crystal  space group  case  theory  remark  result
orthorhombic Mn12W2CrFe  No. 44  -  PBEsol  -  volumetric mass density 10.36 g/cm3; average nearest-neighbour interatomic distance 2.404 angstrom; unit-cell edge length a 5.714 angstrom; lattice parameter b 7.969 angstrom; lattice constant c 7.992 angstrom; average bond length from Fe to its 14 closest atoms 2.621 angstrom
CsHPtF6  C2  neutral F vacancy (site 3 of 3), 36-atom cell, from the pure elements  PBEsol  -  E_form 2.5 eV
Sr6ZrO8  Fm-3m  P substituting for O (6-fold site), 12.5% P  r2SCAN  -  M_tot per cell 0.999 Bohr magnetons; maximum spin magnetic moment on a single atom 0.330 Bohr magnetons
BSe  -  Si_B center in a sheet, 1-in-32 replacement  r2SCAN  -  unit-cell edge length a 3.278 angstrom; geometric thickness (center to center of the outermost atoms) 3.700 angstrom; mean dopant–nearest-neighbour distance 1.945 angstrom; relative change in area per atom 1.013 %
tetragonal Ba2ZrTiO6  No. 99  neutral Zr_i center, 30-atom supercell  PBEsol+U  doubtful: the moment doesn't fit the electron count, so bands are partly filled on this k-mesh  M_tot per cell 1.778 Bohr magnetons; maximum spin magnetic moment on a single atom 0.839 Bohr magnetons
Cu8Sb  -  film, in (110) orientation,, ~11 Å thick, outermost Cu replaced by Au  LDA (VWN)  doubtful  DOS near EF (about ±0.2 eV) 0.331 states/eV per atom
orthorhombic BaSrZn2O4  No. 38  -  PBEsol  -  direction-averaged optical dielectric constant 4.454; n∞ (orientational average) 2.110
CoSnF6  R-3  (10-10) surface, 7.6 Å film  HSE12  -  maximum spin magnetic moment on a single atom 2.737 Bohr magnetons